First-principles data

| compound | system | theory | remark | result |
|---|---|---|---|---|
| β-Si<sub>3</sub>N<sub>4</sub>(0001) surface with 6.0 NH<sub>2</sub> and 6.0 NH groups per nm² | etch step (*N)SiF3 + HCOOH(g) → *NH + SiF3(OCHO)(g) (HCOOH breaking the last Si-N back bond; once the site has reacted with 2 HF), 1.50 nm² cell | rev-vdW-DF2//r²SCAN+rVV10 | r2SCAN+rVV10 missed its lab check on barriers | activation energy from the adsorbed state 0.79 eV; TS energy relative to separated reactants 0.13 eV; reverse barrier height referenced to an intermediate 1.08 eV; E<sub>a</sub>,overall (largest rise from any state to a later one, incl. desorption) 0.83 eV |
| α-cristobalite SiO<sub>2</sub>(101) surface with 4.9 single silanols/nm² | etch step (*O)3Si(OCH3) + H2O(g) → (*O)3Si(OH) + CH3OH(g) (H2O replacing OCH3), 1.63 nm² cell | r²SCAN+rVV10 | this method missed its lab check on barriers | activation energy from the adsorbed state 1.58 eV; barrier height relative to the separated reactants 0.85 eV; E<sub>a</sub>,rev (from adsorbed products) 1.40 eV |
| Si(111), with one H on each top Si atom | etch step (*Si)3Si• + NF3(g) → (*Si)3SiF + NF2(g) (the dangling bond taking F from NF3), 1.15 nm² cell | r²SCAN+rVV10 | this method missed its lab check on barriers; semilocal DFT tends to lower or remove radicals' barriers | activation energy from the adsorbed state 0.15 eV; barrier height relative to the separated reactants -0.02 eV; E<sub>a</sub>,rev (from adsorbed products) 3.36 eV; effective activation energy E<sub>a</sub>,eff (largest rise from any state to any subsequent state, desorption included) 0.15 eV |
| clean Mo(110) surface | reaction Hf(NEtMe)4 → Hf(NEtMe)3* + NEtMe* (Hf(NEtMe)4 = tetrakis(ethylmethylamido)hafnium), 1.12 nm² cell | r²SCAN+rVV10 | this method missed its lab check on barriers; an unconfirmed saddle; crowded by its periodic images | activation barrier from the adsorbed state 0.58 eV; TS energy relative to separated reactants -3.05 eV |